Computed values

Calculations on a neutral interstitial H atom in ordered Hf₄.₅Ti₀.₅In [No. 123] (simulation box of 24 atoms) with GGA-PBEsol yield a near-Fermi-level density of states (DOS, window half-width ≈ 0.4 eV) of 1.005 states/eV per atom.
With rVV10, we obtain for Zr2Fe8Si3Ge [Amm2] a near-Fermi-level density of states (DOS, window half-width ≈ 0.4 eV) of 0.909 states/eV per atom, a spin polarisation of the electronic states near the Fermi level of -4.08 % and a maximum spin magnetic moment on a single atom of 0.970 μB.
With MS-PBEl, we obtain for Sr₂RhPtN [No. 123] a near-Fermi-level density of states (DOS, window half-width ≈ 0.4 eV) of 0.387 states/eV per atom.
With optB88-vdW, we obtain for La₂PdSi₃ [No. 191] a near-Fermi-level density of states (DOS, window half-width ≈ 0.4 eV) of 0.438 states/eV per atom.
With r²SCAN, we obtain for Ag-site Au in Mg₂NiAg [No. 123] (1 out of 8) a near-Fermi-level density of states (DOS, window half-width ≈ 0.4 eV) of 0.403 states/eV per atom.
With r²SCAN, we obtain for MgPt₂Ga₂ [No. 59] a near-Fermi-level density of states (DOS, window half-width ≈ 0.4 eV) of 0.324 states/eV per atom.
With r2SCAN+D4, we obtain for Ga-site Hg in ordered In₀.₅Ga₀.₅S [No. 140] (1 out of 8) a near-Fermi-level density of states (DOS, window half-width ≈ 0.4 eV) of 0.184 states/eV per atom.
Calculations on Ir-site Pt in Sr₂Ca₆Ir [No. 225] (1 out of 4) with optB88-vdW yield a near-Fermi-level density of states (DOS, window half-width ≈ 0.4 eV) of 0.913 states/eV per atom.
With OFR2, we obtain for Si-site Ge (4-fold site) in Sr₂Cu₄ZnSi₃ [No. 21] (1 out of 9) a near-Fermi-level density of states (DOS, window half-width ≈ 0.4 eV) of 0.404 states/eV per atom.
With r²SCAN, we obtain for neutral U on the Fe site (site 2 of 2) in UFe₈Al₄ [No. 12] (simulation box of 26 atoms) (remark: doubtful) a near-Fermi-level density of states (DOS, window half-width ≈ 0.4 eV) of 0.670 states/eV per atom, a spin polarisation of the electronic states near the Fermi level of -30.75 %, a net magnetic moment of the simulation cell (spin only) of 21.96 μB and a maximum spin magnetic moment on a single atom of 2.588 μB.
With HSE06, we obtain for P-site Cl in Ba₄GeP [No. 123] (1 out of 4) a near-Fermi-level density of states (DOS, window half-width ≈ 0.4 eV) of 0.515 states/eV per atom.
With GGA-PBEsol, we obtain for neutral Pd on the Sn site in Pd₅SnGe [No. 123] (simulation box of 28 atoms) a near-Fermi-level density of states (DOS, window half-width ≈ 0.4 eV) of 0.402 states/eV per atom.
Calculations on S-site As (next to 3 Cr and 1 In) in CuInCr₄S₈ [No. 216] (1 out of 16) with GGA-PBEsol (remark: doubtful: the moment doesn't fit the electron count, so bands are partly filled on this k-mesh) yield a near-Fermi-level density of states (DOS, window half-width ≈ 0.4 eV) of 0.247 states/eV per atom, a spin polarisation of the electronic states near the Fermi level of 66.66 %, a net magnetic moment of the simulation cell (spin only) of 22.74 μB and a maximum spin magnetic moment on a single atom of 2.756 μB.
With r2SCAN+D3(BJ)-ATM, we obtain for LaScZn8Ga4 [C2/m] a near-Fermi-level density of states (DOS, window half-width ≈ 0.4 eV) of 0.288 states/eV per atom and a formation energy referenced to the Cmmm phases of ScZn₄Ga₂ and LaZn₄Ga₂ of 16.29 meV/atom.
Calculations on a neutral vacancy on the Y sublattice (next to 4 Pt and 12 Zn) in Y₃Pt₂Zn₉ [No. 12] (simulation box of 28 atoms) with r²SCAN yield a near-Fermi-level density of states (DOS, window half-width ≈ 0.4 eV) of 0.455 states/eV per atom.
With optB86b-vdW, we obtain for Al-site In in LiMoOsAl [No. 216] (1 out of 8) a near-Fermi-level density of states (DOS, window half-width ≈ 0.4 eV) of 0.234 states/eV per atom.
With GGA-PBEsol, we obtain for YIrZn [Cmcm] a near-Fermi-level density of states (DOS, window half-width ≈ 0.4 eV) of 0.489 states/eV per atom.
With GGA-PBEsol, we obtain for CaPtGe [No. 198] a near-Fermi-level density of states (DOS, window half-width ≈ 0.4 eV) of 0.326 states/eV per atom.
With HSE06, we obtain for Si-site As in Zr₂Rh₃Si [No. 166] (1 out of 4) a near-Fermi-level density of states (DOS, window half-width ≈ 0.4 eV) of 0.467 states/eV per atom.
Calculations on Sc4SnC2Se [P-6m2] with OFR2 yield a near-Fermi-level density of states (DOS, window half-width ≈ 0.4 eV) of 0.236 states/eV per atom.
With HSE06, we obtain for Ge₆Si₅C₃ [No. 8] a near-Fermi-level density of states (DOS, window half-width ≈ 0.4 eV) of 0.023 states/eV per atom.
With r2SCAN+rVV10, we obtain for NiPtSe₄ [No. 1] a near-Fermi-level density of states (DOS, window half-width ≈ 0.4 eV) of 0.372 states/eV per atom.
Calculations on a neutral O vacancy (site 1 of 2) in SrYO [P-1] (36-atom cell) with LDA yield a near-Fermi-level density of states (DOS, window half-width ≈ 0.4 eV) of 0.806 states/eV per atom.
Calculations on Si-site As in ordered Ge₀.₇₅Si₀.₂₅ [No. 148] (1 out of 16) with BEEF-vdW yield a near-Fermi-level density of states (DOS, window half-width ≈ 0.4 eV) of 0.205 states/eV per atom.
With r²SCAN, we obtain for a neutral Ti vacancy (site 1 of 2) in Ti3Ta2NbRu6 [I4/mmm] (24-atom cell) a near-Fermi-level density of states (DOS, window half-width ≈ 0.4 eV) of 0.513 states/eV per atom.
Calculations on Au₂Cu₂Sn [No. 127] with r2SCAN+SOC yield a near-Fermi-level density of states (DOS, window half-width ≈ 0.4 eV) of 0.257 states/eV per atom.
With HSE06, we obtain for a neutral vacancy on the Hf sublattice (15-fold site) in Hf₃GaN [No. 63] (simulation box of 30 atoms) a near-Fermi-level density of states (DOS, window half-width ≈ 0.4 eV) of 0.363 states/eV per atom.
Calculations on NbCo [P2/m] with r²SCAN yield a near-Fermi-level density of states (DOS, window half-width ≈ 0.4 eV) of 1.068 states/eV per atom.
Calculations on W-site Bi (site 1 of 2) in TaW₂MoP₄ [No. 156] (1 out of 8) with HSE06 yield a near-Fermi-level density of states (DOS, window half-width ≈ 0.4 eV) of 0.303 states/eV per atom.
With LDA, we obtain for LaRh2Pt3 [Cmmm] a near-Fermi-level density of states (DOS, window half-width ≈ 0.4 eV) of 0.826 states/eV per atom.
With HISS, we obtain for a neutral vacancy on the Zn sublattice in SrPt₄ZnSb [No. 2] (simulation box of 42 atoms) a near-Fermi-level density of states (DOS, window half-width ≈ 0.4 eV) of 0.220 states/eV per atom.
Calculations on Y₂Ni₃IrGe₄ [No. 115] with HISS yield a near-Fermi-level density of states (DOS, window half-width ≈ 0.4 eV) of 0.309 states/eV per atom.